a-InZnO (In:Zn = 5:1), In atom (bonded to 5 O; to 6 O without the defect; 2.32 Å from the defect) at an O vacancy (charge 0; the missing O was bonded to 4 In; nearest metals In at 1.9 Å, In at 2.3 Å, In at 2.5 Å, In at 2.7 Å and Zn at 3.1 Å) by DFT (r2SCAN) (remark: such values missed their lab check, which had only other elements; a learned potential made the glass; it may ionize in a larger cell) -> quadrupole coupling C_Q of ¹¹⁵In 216 MHz, field-gradient asymmetry η 0.57
a-InZnO (In:Zn = 2:1), In atom (bonded to 5 O at 2.08 to 2.19 Å), no defects, quench #8 by HSE06 on r2SCAN geometries (remark: such values missed their lab check, which had only other elements; a learned potential made the glass) -> quadrupole coupling C_Q of ¹¹⁵In -173 MHz